First-principles data

Calculations on a recoiling Ga atom in GaN in P63mc (wurtzite structure, bonded to 4 N, 192-atom cell at 0 K, kicked along [-0.52 1 -0.48 0.13], 41° from pointing at a bonded neighbour, on a line that passes 0.5 Å from the Ga atom 3.2 Å ahead, one trajectory after a recoil of 46.9 eV) with RPBE on r2SCAN geometries (remark: not checked against measurements) yield a stored defect energy after relaxation of 15.17 eV.
With RPBE on r2SCAN geometries, we obtain for the tungsten recoil atom in Se<sub>2</sub>W (2H phase, one run with a 17.2 eV PKA bonded to 6 Se atoms, 150-atom cell at 0 K, r2SCAN+rVV10 lattice constants, PKA launched ~3° off [0001] and 48° from the vector to a bonded neighbour, aimed 0.2 Å wide of the Se atom 4.9 Å in front) (remark: not checked against measurements; run without spin, though a magnetic state lies lower) a stored defect energy after relaxation of 8.10 eV.
With r2SCAN molecular dynamics, we obtain for the antimony recoil atom in AlSb in F-43m, no. 216 (primary knock-on atom with 4 bonds to Al, initial velocity along [-0.08 -1 -0.75], 33° from head-on with a bonded neighbor, aimed 0.7 Å wide of the Sb atom 4.3 Å ahead, 144-atom system at 0 K) (remark: not checked against measurements) an E<sub>stored</sub> (relaxed defects, E<sub>PKA</sub> = 24.8 eV) of 3.84 eV.
With RPBE on r2SCAN geometries, we obtain for the gallium recoil atom in ordered In<sub>0.5</sub>Ga<sub>0.5</sub>As (CuAu-ordered zinc blende, PKA bonded to 4 As, 144-atom supercell, 0 K, recoil ≈3° off [001], 55° from the nearest bond direction, impact parameter 1.9 Å to the As atom 4.6 Å ahead, single trajectory at E<sub>PKA</sub> = 14.3 eV) (remark: not checked against measurements) a stored defect energy after relaxation of 4.25 eV.
Calculations on a recoiling S atom in WS2 (2H polytype, bonded to 3 W, 150-atom cell at 0 K, at r2SCAN+rVV10's lattice, kicked along [0.7 0.3 -1 0.48], 31° from pointing at a bonded neighbour, on a line that passes 0.8 Å from the S atom 4.4 Å ahead, one trajectory after a recoil of 56.3 eV) with HSE06 on r2SCAN geometries (remark: not checked against measurements) yield a stored defect energy after relaxation of 6.57 eV.
With PBEsol on r2SCAN geometries, we obtain for the aluminum recoil atom in AlAs in F-43m, no. 216 (one 10.9 eV recoil event along [-1 1 0.2] in a 144-atom cell at 0 K, 4-fold coordinated by As, launched 43° from the vector to a bonded neighbour, initial line of flight passing 0.6 Å from the Al atom 4.0 Å ahead) (remark: not checked against measurements) a stored defect energy after relaxation of 4.62 eV.
With r2SCAN molecular dynamics, we obtain for the oxygen recoil atom in GaInO<sub>4</sub>Zn (layered, Ga/Zn-ordered structure, axes b < a < c, bonded to 3 In and 1 Zn, 182-atom cell at 0 K, kicked along [-0.12 -1 0.98], 48° from pointing at a bonded neighbour, on a line that passes 0.6 Å from the Ga atom 4.5 Å ahead) (remark: not checked against measurements) an E<sub>stored</sub> (relaxed defects, E<sub>PKA</sub> = 15.7 eV) of 6.02 eV and an E<sub>stored</sub> (relaxed defects, E<sub>PKA</sub> = 17.2 eV) of 5.99 eV.
Calculations on a recoiling Si atom in SiO2 (α-quartz structure, bonded to 4 O, 180-atom cell at 0 K, kicked along [-0.41 0.18 0.24 -1], 51° from pointing at a bonded neighbour, on a line that passes 1.2 Å from the O atom 1.1 Å ahead, one trajectory after a recoil of 32.6 eV) with RPBE on r2SCAN geometries (remark: not checked against measurements) yield a stored defect energy after relaxation of 9.52 eV.
With RPBE on r2SCAN geometries, we obtain for a recoiling B atom in BN in F-43m (bonded to 4 N, 184-atom cell at 0 K, kicked along [0.27 -0.77 1], 48° from pointing at a bonded neighbour, on a line that passes 0.6 Å from the B atom 2.5 Å ahead, one trajectory after a recoil of 117 eV) (remark: not checked against measurements) a stored defect energy after relaxation of 15.47 eV.
Calculations on the molybdenum recoil atom in MoS<sub>2</sub> (2H stacking, CN = 6 (S), 150-atom cell, 0 K, cell parameters from r2SCAN+rVV10, launched in the [0.69 0.31 -1 -0.51] direction, 31° off the nearest bond, miss distance 1.2 Å from the S atom 2.1 Å in front, one MD trajectory, 22.6 eV PKA) with PBEsol on r2SCAN geometries (remark: not checked against measurements) yield a stored defect energy after relaxation of 8.41 eV.
Calculations on the tellurium recoil atom in Sb<sub>2</sub>Te<sub>3</sub> (tetradymite structure, recoil atom with 3 Sb bonds, 140-atom supercell at 0 K, r2SCAN+rVV10 equilibrium lattice, kicked along [-0.48 1 -0.52 -0.01], 46° off the nearest bond, line of flight 0.2 Å from the Te atom 4.3 Å ahead, one trajectory, recoil energy 14.3 eV) with r2SCAN meta-GGA (remark: not checked against measurements) yield a stored defect energy after relaxation of 3.42 eV.
Calculations on a recoiling O atom in HfO2 (monoclinic baddeleyite structure, axes a < b < c, β = 99°, bonded to 3 Hf, 192-atom cell at 0 K, kicked along [0.56 1 0.7], 55° from pointing at a bonded neighbour, on a line that passes 0.8 Å from the O atom 2.7 Å ahead, one trajectory after a recoil of 35.7 eV) with HSE06 on r2SCAN geometries (remark: not checked against measurements) yield a stored defect energy after relaxation of 5.11 eV.